DFT results

Within r2SCAN+rVV10, Zn2SiTe4 (I-4) is found to have a ρ_calc of 5.44 g/cm^3, a ΔE vs. competing phases of 15 meV atom⁻¹ and a cohesive energy of 2.91 eV atom⁻¹.
Within r2SCAN, NdAlGe (I41md) is found to have a ρ_calc of 6.07 g/cm^3, a ΔE vs. competing phases of -61 meV atom⁻¹ and a density of states at the Fermi level of 0.05 per eV per atom.
In experiments on YS (Fm-3m), the density is 4.83 g/cm³. rock-salt YS (Fm-3m) was studied in r2SCAN, where its ρ_calc equals 4.76 g/cm^3, its cohesive energy equals 5.80 eV atom⁻¹ and its density of states at the Fermi level equals 0.448 per eV per atom.
Ag4Hg3Sn2Se9 (P1, triclinic) was studied in r2SCAN+rVV10, where its ρ_calc equals 6.77 g/cm^3, its ΔE vs. competing phases equals 26 meV atom⁻¹ and its cohesive energy equals 2.79 eV atom⁻¹.